Al2SbAs (Pmc21), 1 + 1 superlattice / PBE / average nearest-neighbor distance around As (CN = 4) 2.509 Å
W4AlTi (No. 65), superlattice period 1 + 1 / vdW-DF-cx / calculated band gap E_g 0.00 eV
ordered Ba0.5Sr0.5O2 (No. 12), superlattice period 2 + 2 / PBEsol / D_calc 4.182 g/cm³ / average nearest-neighbor distance 1.841 Å / a 8.145 Å / b 5.581 Å / cell parameter along the c axis 10.09 Å / conventional unit-cell parameter β 90.02 °
Zn4MgHf (No. 51), superlattice period 2 + 2 / PET-MAD-S 1.6 (machine-learned potential) / volume 16.1 Å3/atom
NiIr (Pmmm), 3 + 3 superlattice / PBE / average nearest-neighbor distance around Ni (CN = 12) 2.603 Å
Cu4O2SeS (P21), 2 + 2 superlattice / PBEsol (remark: doubtful) / b 4.498 Å / cell parameter along the c axis 8.825 Å
ordered GaP0.5As0.5 (No. 8) / PBEsol / a 14.55 Å / b 3.912 Å / cell parameter along the c axis 6.768 Å / D_calc 4.778 g/cm³ / average nearest-neighbor distance 2.380 Å / conventional unit-cell parameter β 117.7 °
PdCuNi2Co2 (No. 156), superlattice period 1 + 1 / EAM (force field) / G_H 58.83 GPa / E_VRH 156.6 GPa / C11 251.5 GPa / C12 114.2 GPa / C13 95.20 GPa / C33 280.4 GPa
ordered Ta0.5Nb0.5C (No. 25) / PBEsol / formation energy -0.23 eV/atom
HfZrW2N4 (P-6m2), 2 + 2 superlattice / PBEsol / N(E) within ~0.4 eV of E_F 0.193 states/eV per atom
MoSSe, two-dimensional crystal, 2L, parallel, top-layer S over bottom-layer Mo / HSE06 / calculated lowest direct band-gap energy E_dir 1.697 eV
Al2CO (No. 160) / r²SCAN (remark: doubtful: it includes the strain energy of another functional's geometry) / formation energy -1.26 eV/atom
ScTaO4 (Cmmm) / r²SCAN / volume 11.9 Å3/atom
VS2, sheet, two layers, parallel, S over S / PBEsol / calculated band gap E_g 0.00 eV
FeCr (No. 129), superlattice period 2 + 2 / SevenNet-0 (machine-learned potential) (remark: not the ground state) / volume 11.7 Å3/atom
GaInSSe, two-dimensional crystal, 2L, parallel, top-layer Se over bottom-layer S / r²SCAN+D3(BJ) / binding energy per unit area between the two layers 0.158 J/m²
MoWSe2Te2 (No. 156) / HSE06@PBE / calculated band gap E_g 1.10 eV
KNbO3 (P4mm) / SCAN (remark: doubtful) / directionally averaged hole effective mass (harmonic mean) 1.528 m0
Ga2InAlSb4 (No. 17), superlattice period 2 + 2 / PBEsol / formation energy 0.01 eV/atom
MoWSe2S2 (No. 156), superlattice period 4 + 4 / PBE+D3(BJ) / D_calc 7.492 g/cm³ / average nearest-neighbor distance 2.468 Å / a 3.212 Å / cell parameter along the c axis 24.89 Å / average nearest-neighbor distance around S (CN = 3) 2.417 Å / average nearest-neighbor distance around Se (CN = 3) 2.518 Å
InTe, two-dimensional crystal / PBE+D3 (remark: doubtful: it includes the strain energy of another functional's geometry) / formation energy -0.27 eV/atom
Sn2SiGeC4 (No. 156), superlattice period 1 + 1 / PBEsol+D3(BJ) / directionally averaged hole effective mass (harmonic mean) 0.388 m0
CdMgSi2As2P2 (No. 81), superlattice period 2 + 2 / MACE-MPA-0 (machine-learned potential) / volume 22.9 Å3/atom
ZrTe2, two-dimensional crystal, 180°-twisted bilayer, Te-on-Te stacking / r²SCAN / N(E) within ~0.2 eV of E_F 0.252 states/eV per atom